Relaxed structures from a DFT study of the reaction Nb-O + NH3 → Nb-NH2 + H-O of one molecule with one Nb-O bond in amorphous Nb2O5

They can include metastable forms, forms that only their symmetry keeps from distorting, and reference structures, such as a clean host or a free molecule. Many lattices were held, and may come from another functional. Learned potentials proposed many of the starting structures, and made any amorphous part.

A cell of the film with the gas or its products, at a minimum along the reaction's path (3 H, 1 N, 30 Nb and 75 O atoms), relaxed in r2SCAN+rVV10:
109
Lattice="11.3899 -0.5111 0.0413 -0.4884 11.5831 0.5263 0.0426 0.534 10.9137" pbc="T T T"
O 10.068 0.479 0.351
Nb 8.734 8.54 0.485
O 3.237 2.257 0.887
Nb 0.575 8.519 0.94
O 2.6 4.731 0.987
O 10.066 7.119 1
O 7.449 7.342 0.958
O 7.352 0.155 1.056
O 0.877 6.625 1.098
O -0.031 3.987 1.272
Nb 6.668 5.509 1.339
Nb 3.057 6.493 1.328
O 8.521 4.872 1.351
Nb 10.411 5.14 1.383
O 4.886 6.453 1.422
O 4.98 9.775 1.48
Nb 1.662 3.086 1.576
O 2.543 8.542 1.557
O 5.886 3.843 1.745
Nb 8.944 -0.041 1.858
O 8.925 9.689 1.93
O 5.536 1.27 2.381
O 0.799 1.591 2.662
O 0.155 9.107 2.706
Nb 5.334 11.04 2.891
O 9.083 1.341 3.133
O 10.603 5.434 3.235
O 2.732 6.403 3.239
O 3.313 10.787 3.197
O 2.112 3.702 3.316
O 6.775 5.92 3.28
Nb 5.559 2.916 3.419
O 8.827 7.706 3.487
O 7.114 10.465 3.678
O 4.614 4.434 4.07
Nb 10.269 8.663 4.107
O 9.943 10.55 4.239
Nb 0.424 0.819 4.304
O 7.176 2.929 4.259
O 4.2 1.947 4.47
Nb 2.841 5.034 4.483
Nb 7.475 6.899 4.654
O 5.886 8.277 4.708
O 9.99 3.543 4.896
O 5.032 10.803 4.861
Nb 8.853 2.068 5.002
Nb 2.947 10.489 5.001
O 1.04 10.783 4.968
Nb 10.68 5.33 5.196
O 7.712 0.409 5.304
O 1.101 5.425 5.291
O 10.89 7.367 5.294
O 8.726 5.806 5.429
O 10.428 0.989 5.456
O 1.694 1.628 5.485
O 3.218 8.748 5.527
O 8.263 8.711 5.731
Nb 6.811 10.256 5.659
O 3.788 6.243 5.831
Nb 3.477 1.745 6.217
Nb 4.819 7.817 6.225
O 3.076 3.886 6.388
O 6.514 6.678 6.422
O 5.393 2.34 6.712
O 3.189 11.471 6.651
O 8.182 2.537 6.792
H 0.102 2.509 6.948
O 5.504 9.549 7.021
O 10.62 4.963 7.22
O 10.435 9.272 7.383
H 0.518 3.949 7.615
O 7.819 10.283 7.58
Nb 3.578 5.181 7.704
Nb 8.697 8.482 7.684
H 1.523 2.642 7.762
N 0.547 2.938 7.767
O 5.434 4.679 7.83
Nb 6.657 2.607 7.939
O 2.076 6.473 7.976
O 1.548 9.631 7.979
O 8.617 6.557 8.129
O 4.678 7.024 8.082
O 3.143 1.743 8.183
O 6.802 0.674 8.333
Nb 6.6 6.194 8.488
O 0.05 0.492 8.603
O 7.634 4.354 8.628
Nb 9.566 4.74 8.713
O 6.97 8.229 8.723
Nb 1.972 8.067 8.925
Nb -0.095 10.216 9.04
Nb 6.38 10.37 8.964
O 9.8 2.887 9.242
O 3.182 4.186 9.22
O 9.406 8.931 9.467
O 5.473 2.629 9.633
O 4.6 9.97 9.598
Nb 11.066 1.565 9.726
O 0.299 8.189 9.688
Nb 3.699 2.387 9.936
O 10.311 5.443 10.188
O 6.383 5.984 10.3
O 3.158 7.814 10.364
O 1.68 10.086 10.419
O 7.429 10.258 10.448
O 1.181 2.654 10.512
O 3.813 0.495 10.566
O 10.794 9.858 11.097
Nb 3.576 10.269 11.155

A cell of the film after the reaction (3 H, 1 N, 30 Nb and 75 O atoms), relaxed in r2SCAN+rVV10:
109
Lattice="11.3899 -0.5111 0.0413 -0.4884 11.5831 0.5263 0.0426 0.534 10.9137" pbc="T T T"
O 10.191 0.498 0.365
O 3.009 2.252 0.684
O 2.609 4.775 0.705
O 10.034 7.143 0.829
O 7.384 7.34 0.79
Nb 0.529 8.561 0.803
O 7.337 0.115 0.958
O 0.848 6.654 1.069
Nb 6.606 5.501 1.232
O 8.433 4.896 1.266
O 4.802 6.494 1.279
Nb 10.325 5.205 1.387
Nb 2.998 6.597 1.394
O 2.515 8.534 1.537
O 4.987 9.612 1.452
Nb 1.48 3.012 1.551
O -0.141 4.082 1.584
O 5.757 3.864 1.661
Nb 8.921 -0.084 1.793
O 8.912 9.664 1.781
O 5.472 1.235 2.237
O 0.745 1.563 2.602
O 0.087 9.123 2.564
Nb 5.298 10.991 2.771
O 9.064 1.284 3.043
O 2.211 3.778 3.112
O 6.654 5.951 3.143
O 3.28 10.756 3.079
O 10.425 5.604 3.162
O 2.808 6.436 3.246
Nb 5.494 2.859 3.304
O 8.705 7.698 3.338
O 7.087 10.421 3.567
Nb 10.175 8.601 3.967
O 7.123 2.84 4.108
O 4.64 4.414 4.068
O 9.899 10.491 4.137
Nb 0.338 0.788 4.275
O 4.08 1.941 4.319
Nb 2.872 4.977 4.46
Nb 7.4 6.867 4.545
O 5.811 8.259 4.63
O 9.955 3.522 4.721
O 5 10.789 4.743
Nb 8.803 2.062 4.949
Nb 2.919 10.484 4.891
O 1.011 10.808 4.91
O 1.04 5.385 5.049
O 7.665 0.371 5.195
Nb 10.625 5.289 5.159
O 10.812 7.343 5.178
O 8.625 5.737 5.275
O 10.323 0.917 5.385
O 1.58 1.677 5.409
O 3.184 8.753 5.451
Nb 6.788 10.219 5.549
O 8.225 8.644 5.601
O 3.71 6.247 5.795
Nb 3.378 1.751 6.101
Nb 4.78 7.806 6.165
O 3.009 3.907 6.31
O 6.459 6.656 6.326
O 5.311 2.342 6.547
O 3.133 11.486 6.532
O 8.125 2.556 6.671
O 5.466 9.539 6.927
O 10.592 4.963 7.078
O 10.405 9.149 7.224
O 7.802 10.203 7.435
Nb 8.667 8.353 7.559
O 5.46 4.623 7.714
Nb 3.58 5.154 7.668
Nb 6.523 2.601 7.835
O 1.541 9.605 7.892
O 3.149 1.731 8.031
O 2.075 6.414 8.002
O 8.592 6.447 7.987
O 4.666 6.96 8.019
O 6.727 0.63 8.128
O 11.338 -0.069 8.257
Nb 6.634 6.125 8.398
O 7.665 4.21 8.618
Nb 9.603 4.415 8.574
O 6.96 8.148 8.61
O 10.209 2.644 8.779
Nb -0.152 10.211 8.834
Nb 6.38 10.365 8.8
Nb 1.974 8.063 8.875
O 3.242 4.141 9.188
O 9.379 8.86 9.314
O 5.416 2.53 9.458
O 4.642 9.862 9.484
O 0.31 8.177 9.635
H 1.534 3.886 9.743
Nb 11.298 1.273 9.775
Nb 3.612 2.114 9.851
O 1.622 1.329 10.08
O 10.212 5.165 10.102
O 6.318 5.916 10.193
H 0.105 4.407 10.335
O 3.151 7.899 10.328
O 7.449 10.292 10.286
N 0.773 3.637 10.386
O 1.727 10.11 10.386
O 4.118 0.382 10.507
H 3.117 4.972 10.819
O 10.758 9.908 10.892
Nb 3.638 10.111 11.052
Nb 8.717 9.069 11.238
